| formula | space group | case | functional | remark | result |
|---|---|---|---|---|---|
| SnPb3S4 | Cmmm | at 2 GPa | LDA | - | volume 24.2 Å³ per atom |
| ordered Ta0.75Nb0.25NO | No. 8 | (001) plane strained biaxially by +2% | mBJ | doubtful | hole mass (harmonic mean over directions) 1.517 m_e |
| ordered Ta0.2Nb0.8N | No. 38 | (001) plane strained biaxially by +1.6% | r²SCAN | - | volume 11.1 Å³ per atom |
| TiW3Al2C2 | P-6m2 | - | PBEsol | - | volume 13.1 Å³ per atom |
| ordered In0.5Al0.5BN2 | No. 6 | (010) plane strained biaxially by +1% | r²SCAN | - | calculated smallest direct gap 1.065 eV |
| Cu2CdPbS4 | No. 99 | - | rev-vdW-DF2 | - | calculated band gap 0.00 eV |
| Mn3Co3Sn2 | No. 38 | - | LDA | - | net magnetic moment 1.22 μB per atom |
| InB3N2As2 | No. 156 | - | GFN1-xTB (tight binding) | without LO-TO splitting | highest zone-center phonon frequency 876 cm⁻¹ |